Calculated properties

## InKCs2Br2Cl2 (P2/m, monoclinic)
DFT-LDA results
V/N: 35.5 Å^3/atom